Calculated properties

* SiO2(101) (α-cristobalite, single SiOH: 4.9 nm⁻²), Fe atom (in FeHO; bonded to O, and to 2 O of the surface) of the adsorbed product of the step O-Fe(C5H5)* + H2O → O-Fe(OH)* + CpH (earlier: FeCp2 binds at O-H and loses Cp as CpH), 0.61 nm⁻² coverage: r2SCAN on r2SCAN+rVV10 geometries (remark: the product may have lower forms) ground-state Bader charge of Fe 1.37 e, Fe atomic spin moment (ground state) 3.49 μB